Task: estimate the DFT (r2SCAN) result for MgHgSi2Sb4 [I-4].
Answer: compression modulus 50 GPa

Q: What does DFT (PBEsol) give for Ba2CrNbS6 [Fm-3m] (remark: not the ground state)?
A: The compression modulus is 80 GPa.